DFT results

Formula	Symmetry	Case	Theory	Remark	Result	observed
HfZr2TiN4	I-4m2	-	DFT (r2SCAN)	-	lattice constant a 4.502 Å; lattice constant c 8.980 Å	-
SnAs	-	(100) surface slab, about 8 Å thick, with indium in place of the outermost tin	DFT (r2SCAN)	-	work function 4.52 eV	-
HgCdSSe	#8	neutral S vacancy (VS) (site 2 of 4), supercell of 32 atoms	M05	-	calculated widest gap near the Fermi level 2.449 eV; calculated gap between filled and empty levels 2.449 eV	-
Fe2Cs6O5	#8	Cr-for-Fe substitution (CrFe) (site 1 of 2), substituted fraction x = 1/4	DFT (PBEsol)	-	lattice constant a 7.396 Å; lattice constant b 12.04 Å; lattice constant c 7.273 Å; mean distance from the doped site to its 3 nearest neighbours 1.751 Å; change in volume per atom 0.518 %	-
MoO3	#52	N-for-O substitution (NO) (next to 2 Mo), substituted fraction x = 1/24	DFT (r2SCAN)	-	substitution energy 4.79 eV	-
CdZn2Be3Se3Te3	#157	-	MACE-MPA-0 (machine-learned potential)	-	bulk modulus 58 GPa	-
AlAg	#166	Ga-for-Al substitution (GaAl) (next to 3 Ag and 9 Al), substituted fraction x = 1/16	DFT-LDA	-	density of states within about 0.4 eV of the Fermi level 0.279 states/eV per atom	-
NiAlS2	I-42d	(110) surface, 5.5 Å film	mBEEF	-	largest spin moment on one atom 0.940 μB	-
IrSi	#14	-	DFT (r2SCAN)	-	lattice constant a 4.603 Å; lattice constant b 4.537 Å; lattice constant c 5.762 Å; density 13.26 g/cm³; mean distance to the nearest neighbour 2.395 Å; β of the conventional cell 113.5 °	IrSi (MnP type, Pnma): density 13.067 g/cm³ (X-ray density)
Al3PtIrMo3	#146	neutral Ir vacancy (VIr), supercell of 32 atoms	DFT (r2SCAN)	-	density of states within about 0.4 eV of the Fermi level 0.680 states/eV per atom	-
(110) Sr2OTe surface	#63	film thickness 4.1 Å	DFT (r2SCAN)	-	electron affinity 1.78 eV	-
CaBa3	#187	-	WC	-	density of states within about 0.2 eV of the Fermi level 1.588 states/eV per atom; mean Fermi velocity 1.859 10⁵ m/s	-
Zn4Cu4Rh4Zr3Hf	#23	-	DFT (PBEsol)	-	density of states within about 0.4 eV of the Fermi level 0.596 states/eV per atom; energy of mixing from HfRhCuZn and ZrRhCuZn in the I-4m2 structure 0.041 meV/atom	-
Nb4Mo	I4/m	-	DFT (PBEsol)	-	elastic constant C33 300.7 GPa; elastic constant C44 24.95 GPa; Poisson's ratio (Hill average) 0.404; longitudinal speed of sound in a polycrystal 5.256 km/s; transverse speed of sound in a polycrystal 2.106 km/s; elastic Debye temperature 276.2 K	-
(11-20) Ca2BaBr6 surface	#162	film thickness 3.7 Å	hybrid DFT (HSE06)	-	calculated band gap 5.22 eV	-
Mg2SiTe4	#121	neutral antisite Si on the Te sublattice (SiTe), supercell of 56 atoms	HISS	-	calculated widest gap near the Fermi level 2.249 eV; calculated gap between filled and empty levels 2.249 eV	-
Cu2Rb2STe	#38	N-for-S substitution (NS), substituted fraction x = 1/6	r2SCAN+D3(BJ)-ATM	-	net spin moment of the cell 1 μB; largest spin moment on one atom 0.496 μB	-
Zn5Ag5Ca2	#47	Sr-for-Ca substitution (SrCa) (next to 10 Ag and 8 Zn), substituted fraction x = 1/4	vdW-DF2	doubtful: it includes the strain energy of another functional's geometry	substitution energy -0.16 eV	-
(001) IrBaGe surface	#198	film thickness 10.1 Å	DFT (r2SCAN)	-	density of states within about 0.2 eV of the Fermi level 0.413 states/eV per atom	-
SnZrS4	#1	Bi-for-Sn substitution (BiSn) (site 1 of 2), substituted fraction x = 1/4	optB88-vdW	doubtful: it includes the strain energy of another functional's geometry	substitution energy 0.60 eV	-
ZnTi	#123	Ta-for-Ti substitution (TaTi), substituted fraction x = 1/16	vdW-DF3-opt1	-	density of states within about 0.4 eV of the Fermi level 0.991 states/eV per atom	-
La8Te11S	#5	-	PET-OMat-S+D3(BJ) (machine-learned potential)	-	shear modulus (Hill average) 14.37 GPa; Young's modulus (Hill average) 37.00 GPa; highest zone-centre vibration of the computed cell 205.8 cm⁻¹; energy of mixing from La2Te3 and La2S3 in the Fddd structure 7.074 meV/atom; Poisson's ratio (Hill average) 0.288; longitudinal speed of sound in a polycrystal 2.968 km/s	-
(101) Ti2Ba3O6 surface	#139	film thickness 7.8 Å	DFT (r2SCAN)	-	surface energy 0.93 J/m2	-
In3SeF7	P3m1	-	GW (G₀W₀@r2SCAN)	-	calculated band gap 5.01 eV	-